DFT results

compound, symmetry, system, functional, remark, calculated bandgap energy [eV], lab value
SrZrO3, Amm2, -, HSE06@PBE, -, 5.31, -
Na3SbAs2I2, Fmm2, -, DFT (PBEsol), -, 0.00, -
tin cadmium oxide (SnCdO₂), No. 8, -, r²SCAN+rVV10, -, 0.35, -
perovskite yttrium chromite, -, +1% biaxial strain in the (100) plane, r2SCAN meta-GGA, not the ground state, 2.08, -
L10 PdNi, No. 123, +2.4% shear strain between [100] and [001], DFT (PBE), -, 0.00, -
thallium arsenic selenide, No. 160, -1% biaxial strain in the (10-10) plane, HSE06@PBE, -, 1.39, unstrained Tl3AsSe3 (R3m): band gap 1.3 eV
ordered PdSi₀.₂₅Ge₀.₇₅, No. 6, at 20 GPa, vdW-DF-cx, -, 0.00, -
ScBCO, -, "two-dimensional structure, on the lattice of InBCO", HSE03, -, 0.99, -
Sn2GeSiO8, C2, -, PBE+D3, -, 2.72, -
GeBi2Te4, R3m, -, r2SCAN meta-GGA, -, 0.39, "GeBi2Te4 (trigonal, R-3m): band gap 0.19 eV"
magnesium manganese selenide (MgMnSe₂), No. 115, at 1 GPa, r²SCANh, -, 3.61, -
pyrochlore lanthanum dititanate, No. 227, -, DFT-LDA, -, 2.75, La2Ti2O7 (P21): optical gap 4.0 eV
zinc blende gallium antimonide, -, +2% uniaxial strain along [001], PBE+D3(BJ), -, 0.00, "unstrained GaSb (cubic, F-43m): band gap 0.7 eV (300 K)"
Ga2SeS, P3m1, -, HSE06 hybrid DFT, -, 2.02, -
ordered Hf₀.₅Zr₀.₅S₂, -, "two-dimensional structure, +2.4% uniaxial strain along a shortest lattice vector", DFT-LDA, -, 1.11, -
GeSi15, Amm2, -, DFT (PBEsol), -, 0.43, -